At the PET-OMat-S (machine-learned potential) level, hexagonal TaNbCo6 (P-6m2) shows a volume per atom of 12.0 A^3/atom.
At the PBEsol level, tetragonal Cs4LiFeBr8 (P4/mmm) (+3% biaxial strain parallel to (001)) shows a strain perpendicular to the (001) plane of -2.458 %.
According to PET-OMat-S (machine-learned potential), rhombohedral Ta5W2C7 (R-3m) has an E_f of -0.38 eV per atom.
According to PBEsol, monoclinic TiVO4 (P21/c) (-0.5% biaxial strain parallel to (001)) has a density of states within about 0.4 eV of the Fermi energy of 0.447 states/eV per atom, a spin polarization near the Fermi level of 77.12 %, a largest single-site spin moment (m_max) of 0.907 Bohr magnetons, an E_strained − E_unstrained of 0.752 meV per atom and a half-trace of the in-plane stress tensor (compression negative) of -2.050 GPa.